Simulation summary

crystal  space group  theory  calculated smallest direct gap [eV]
ICl<sub>3</sub>  P-1  DFT-HSE06  2.70